Ge3Si (Pmma)
functional: BLYP
formation enthalpy: 0.03 eV/atom

SrAgGe3 (I4mm)
functional: GGA-PBEsol
formation enthalpy: -0.34 eV/atom

rhombohedral Cs2CaS2O8 (R-3m)
functional: DFT-LDA
formation enthalpy: -2.38 eV/atom

tetragonal SrGaAlS4 (P4/nbm)
functional: WC
formation enthalpy: -1.34 eV/atom